DFT results

| formula | system | theory | remark | result |
|---|---|---|---|---|
| O vacancy near the SiO₂/Si₀.₇₅Ge₀.₂₅(001) interface, with Si₀.₇₅Ge₀.₂₅ strained to Si | 5.7 Å into the amorphous SiO2 from interface 1, total charge 0, reaction: Si-Si + a free H atom → Si• + H-Si, or a bridge of H | RPBE | one path at one site in one model; the start is hardly a minimum; not checked against measurements | forward barrier 0.04 eV; reaction energy (final less initial state) -1.09 eV |
| •Si≡(Ge,O,Si) dangling bond near the interface of the HfO₂/SiO₂/Si₀.₅Ge₀.₅(001) stack with the Si₀.₅Ge₀.₅ strained to Si | 0.7 Å into the Si0.5Ge0.5 from interface 1, the upper (001) face of Si0.5Ge0.5 against SiO2, total charge 0, reaction: Si-H → H in one of that atom's back bonds | RPBE | one path at one site in one model; the same calculation in HSE06 missed its lab check | forward barrier 1.98 eV |
| host-network oxygen near the interface of a-InGaZnO₄ covered by a-SiO₂ (model 2) | 4.2 Å into the amorphous InGaZnO4 from interface 1, total charge +1, reaction: O-H → H on another O, sought towards the channel's middle | r²SCAN | one path at one site in one model; an end point may not be fully relaxed; the climb out of an intermediate well exceeds this barrier; more than one step, with one saddle converged; not checked against measurements | forward barrier 0.40 eV |
| a regular O atom near the interface of amorphous Al2O3 on SnO(001) | 3.8 Å into the amorphous Al2O3 from interface 1, total charge +1, reaction: O-H → H on another O, sought towards the channel's middle | HSE06+D3(BJ) | one path at one site in one model; not checked against measurements | forward barrier 0.24 eV; reverse barrier 2.08 eV; reaction energy (final less initial state) -1.83 eV |
| Si dangling bond with three Si back-bonds in the near-interface region of Si(001) covered by Al₂O₃ | 0.5 Å into the Si from interface 2, the lower (001) face of Si against Al2O3, total charge 0, reaction: Si-H + H2O → Si-OH + H2 | r²SCAN | one path at one site in one model; the reactants have a lower arrangement; not checked against measurements | forward barrier 1.75 eV; reaction energy (final less initial state) -0.40 eV |
| V_O defect in the interface region of Si₄O₅N₂ on Si(001) | 0.3 Å into the amorphous Si4O5N2 from interface 1, total charge 0, reaction: Si-Si + H2S → Si-SH + H-Si | r²SCAN+rVV10 | one path at one site in one model; not checked against measurements | forward barrier 2.16 eV; reverse barrier 2.19 eV; reaction energy (final less initial state) -0.03 eV |
| •Ga≡N3 defect near the interface of SiO₂ on polar-face Al₀.₂₅Ga₀.₇₅N | 0.6 Å into the Al0.25Ga0.75N from interface 1, the metal face, (0001), of Al0.25Ga0.75N against SiO2, total charge 0, reaction: Ga-H → bare Ga + H on a nearby anion | HSE06 | one path at one site in one model; not checked against measurements | forward barrier 1.93 eV |
| near-interface Ge dangling bond (back bonds: 2 Ge, 1 O) in GeO₂ on Ge(001) | 0.9 Å into the Ge from interface 1, total charge 0, reaction: among the atoms of Ge-H + HCl, a step that breaks Ge-H and O-H and forms Ge-Cl and H-H | HSE06 | one path at one site in one model; a more direct path may be much lower; not checked against measurements | forward barrier 1.20 eV |
| O vacancy near the SiO₂/Si₀.₅Ge₀.₅(001) interface, with Si₀.₅Ge₀.₅ strained to Si | 0.9 Å into the Si0.5Ge0.5 from interface 1, total charge 0, reaction: Si-Si + HCl → Si-Cl + H-Si | r²SCAN | one path at one site in one model; not checked against measurements | forward barrier 0.51 eV; reverse barrier 1.82 eV; reaction energy (final less initial state) -1.32 eV |
| O vacancy near an interface of the HfO₂/SiO₂/Si(110) stack | 1.5 Å into the amorphous HfO2 from interface 2, the first interface of SiO2 with HfO2, total charge +1, reaction: H in the O vacancy → the vacancy + H on a nearby anion | r²SCAN | one path at one site in one model; not checked against measurements | forward barrier 2.47 eV; reverse barrier 0.27 eV; reaction energy (final less initial state) 2.20 eV |
| missing O atom near the interface of amorphous Al₂O₃ with amorphous InGa₃Zn₂O₈ | 2.3 Å into the amorphous InGa3Zn2O8 from interface 2, total charge 0, reaction: the O vacancy + H2 → 2 H on its cations | HSE06 | one path at one site in one model; only one step of a longer route, starting from an intermediate; not checked against measurements | forward barrier 0.53 eV; reverse barrier 1.45 eV; reaction energy (final less initial state) -0.92 eV |
| normal As-As bond close to the interface between Al₂O₃ and the As-terminated In₀.₅Ga₀.₅As(001) surface | 1.2 Å into the In0.5Ga0.5As from interface 2, the lower As-terminated (001) face of In0.5Ga0.5As against Al2O3, total charge 0, reaction: among the atoms of As-As + HF, a step that breaks As-H, As-As and Al-F and forms As-As, As-H, Al-O, Al-F, O-Al and Al-F | RPBE | one path at one site in one model; a more direct path may be much lower; not checked against measurements | forward barrier 1.05 eV; reverse barrier 1.85 eV |
| •Ga≡N3 defect near the interface of SiO₂ on polar-face GaN | 0.7 Å into the GaN from interface 1, the Ga face, (0001), of GaN against SiO2, total charge 0, reaction: among the atoms of Ga-H + HF, a step that breaks Ga-H and F-H and forms Ga-F, Ga-H and H-H | HISS | one path at one site in one model; a more direct path may be much lower; an end point may not be fully relaxed; the path dips below its start; not checked against measurements | forward barrier 0.20 eV |
| near-interface C dangling bond backed by three Si, SiO₂ on 4H-SiC(11̄00) | 1.2 Å into the 4H-SiC from interface 2, total charge 0, reaction: C• + H2 → C-H + H | HISS | one path at one site in one model; the same calculation in HSE06 missed its lab check | forward barrier 0.83 eV; reverse barrier 0.73 eV; reaction energy (final less initial state) 0.10 eV |
| SiO₂/Si(001) | Si dangling bond (backed by three Si, a centre of the Pb family) near the interface, 0.9 Å into the Si from interface 1, total charge 0, reaction: Si-H + H2O → Si-OH + H2 | HSE06 | one path at one site in one model; the reactants have a lower arrangement; not checked against measurements | forward barrier 1.34 eV; reaction energy (final less initial state) -0.61 eV |